Calculated properties

Hf$_{2}$CN$_{4}$ in P$\bar{3}$m1, trigonal; LAK; reciprocal of the direction-averaged inverse hole effective mass 1.285 mₑ
Cd$_{4}$ZnSSe$_{4}$ in R3m, rhombohedral; HISS; calculated band gap 1.95 eV
D4-ordered silver antimony telluride(110) surface, thickness t = 15.0 Å; DFT-PBEsol; γ$_{surf}$ 0.34 J/m2
Pr$_{2}$Ni$_{2}$ON$_{3}$ in Fmmm, orthorhombic; DFT-HSE06; calculated band gap 0.00 eV
MgCd$_{4}$S$_{3}$Te$_{2}$(100) surface in I$\bar{4}$m2, tetragonal, thickness t = 4.3 Å; DFT-PBEsol; electron affinity χ 3.89 eV
Hf$_{4}$AlP in P4/mcc, tetragonal, substitutional Y on the Hf site (YHf), substituted fraction x = 1/16; HISS; density of electronic states g(E) within roughly 0.4 eV on either side of the Fermi level 0.440 states/eV per atom
Ga6N3P2As in C222, S substituting for P, 1 in 4; DFT-r2SCAN; calculated widest band gap in the vicinity of the Fermi level 0.873 eV; calculated energy of the lowest unoccupied state relative to the highest occupied state 0.000 eV
Cs$_{2}$MgCdSbAs in I2$_{1}$2$_{1}$2$_{1}$, orthorhombic; mBEEF; reciprocal of the direction-averaged inverse hole effective mass 0.483 mₑ; energy relative to the composition-weighted average of Cs$_{2}$MgCdAs$_{2}$ and Cs$_{2}$MgCdSb$_{2}$ in their P$\bar{4}$m2 forms 8.485 meV per atom